DFT results

At the GGA-PBE level, ScIn3O6 (space group R3) shows an electron effective mass of 0.28 m₀.